[DFT (PBEsol)] ordered Ta0.5Nb0.5W (F-43m, No. 216) (remark: doubtful): Fermi-surface average of v_F = 7.075 10⁵ m/s
[r2SCAN meta-GGA] ordered Zr0.5Hf0.5N (P-6m2, No. 187) (remark: doubtful): Fermi-surface average of v_F = 4.810 10⁵ m/s
[r2SCAN meta-GGA] Y2NiIn (P4/mmm, No. 123) (remark: doubtful): Fermi-surface average of v_F = 4.756 10⁵ m/s
[BEEF-vdW] In3Ge (I4/mmm, No. 139), at the lattice parameters of In3Sn: Fermi-surface average of v_F = 9.178 10⁵ m/s
[DFT (PBEsol)] Au2CuSn (Pm, No. 6) (remark: doubtful): Fermi-surface average of v_F = 8.510 10⁵ m/s
[r2SCAN-L] Sc2RhZn (P4/mmm) (remark: doubtful): Fermi-surface average of v_F = 3.918 10⁵ m/s
[HSE06 hybrid DFT] ZrZnAl2 (P4/mmm, No. 123), at the lattice parameters of ZrAuAl2 (remark: doubtful): Fermi-surface average of v_F = 10.11 10⁵ m/s
[r2SCAN meta-GGA] β-zirconium monosilicide (Cmcm, No. 63) (remark: doubtful): Fermi-surface average of v_F = 4.995 10⁵ m/s
[DFT (PBEsol)] NbAg (P4/nmm, No. 129) (remark: doubtful): Fermi-surface average of v_F = 5.239 10⁵ m/s
[DFT (PBEsol)] Pd2AgZn (P4/mmm), on the lattice of Au2AgZn (remark: doubtful): Fermi-surface average of v_F = 9.329 10⁵ m/s
[HSE06 hybrid DFT] Ni2CuGa (P4/mmm, No. 123) (remark: doubtful): Fermi-surface average of v_F = 5.840 10⁵ m/s
[rVV10] ordered SrGa0.5Al0.5 (R3m, No. 160) (remark: doubtful): Fermi-surface average of v_F = 3.053 10⁵ m/s